With CCSD(T)//ωB97X-D3(BJ), we obtain for the gas-phase ion-pair formation e⁻ + GaMe(nPr) → GaMe⁺ + nPr⁻ + e⁻ (remark: not checked against measurements) a thermochemical threshold Eth(0 K) of 9.13 eV.

Calculations on an In atom (bonded to 5 O; 3.95 Å from the defect) at an O vacancy holding one H (charge +1; as H on metal; the missing O was bonded to 1 In, 1 Ga and 2 Zn; nearest metals Ga at 1.8 Å, Zn at 2.0 Å, In at 2.1 Å, Zn at 2.7 Å and Zn at 3.0 Å) in amorphous In-Ga-Zn-O (In:Ga:Zn = 5:1:6) with DFT-r2SCAN (remark: such values missed their lab check, which had only other elements; a learned potential made the glass) yield an indium-115 quadrupolar coupling C_Q of 188 MHz and an EFG asymmetry parameter η of 0.55.

Calculations on yttrium-site lanthanum in YAG (YAG) with DFT-r2SCAN yield a Bader charge of the La atom in charge state 0 of 2.14 e and a Bader charge of the La atom in charge state -1 of 1.99 e.

With rev-vdW-DF2 with spin-orbit coupling, we obtain for a 5-layer stack of BN in Ab Bc Ca Ac Cb stacking (stacking listed bottom to top, anions in uppercase) (remark: not checked against measurements) an energy of the valence band top at K measured from the vacuum level above of -5.620 eV, a proportion of the valence-band-edge state localised in layer 1 from the bottom of 100 %, a proportion of the valence-band-edge state localised in layer 2 from the bottom of 0.00 %, a proportion of the valence-band-edge state localised in layer 3 from the bottom of 0.00 %, a proportion of the valence-band-edge state localised in layer 4 from the bottom of 0.00 % and a proportion of the valence-band-edge state localised in layer 5 from the bottom of 0.00 %.

Calculations on (CH3)3CNH2* → (CH3)3CNH* + H* on the Mo/N-terminated β-Mo2N(001) surface with harmonic transition-state theory on optB88-vdW//rev-vdW-DF2 (remark: the same calculation in rev-vdW-DF2 missed its lab check on barriers) yield a log10(kf/s⁻¹) at 200 °C of 3.2, a log10(kf/s⁻¹) at 300 °C of 4.9, a log10(kf/s⁻¹) at 400 °C of 6.1, a log10 of the backward rate constant in site⁻¹ s⁻¹ at 300 °C and unit coverages of 2.4 and a log10 of the reaction probability per gas-surface collision at 300 °C of 0.0.

With rev-vdW-DF2, we obtain for O3 adsorbate on the clean (111) surface of platinum (molecular adsorption, coverage 0.94 nm⁻²) (remark: at best metastable, as a reacted form is lower in r2SCAN+rVV10) a length of the shortest adsorbate-to-surface O-Pt bond of 2.02 Å.

Calculations on HCOOH on Si(110) terminated by one H atom per surface Si atom (molecular adsorption, coverage 0.80 nm⁻²) with r²SCAN+rVV10 (remark: at best metastable, as a reacted form is lower in r2SCAN+rVV10) yield a minimum non-bonding H···H separation, adsorbate to surface of 1.91 Å, a largest change in oxygen-hydrogen bond length on adsorption of 0.005 Å, a largest change in carbon-oxygen bond length on adsorption of -0.004 Å and a largest change in carbon-hydrogen bond length on adsorption of 0.001 Å.

With PBE0-D3(BJ)//ωB97X-D3(BJ), we obtain for gaseous WF3(NH2) (name: amidotrifluorotungsten) a ΔE_elec(triplet − singlet) of 0.11 eV.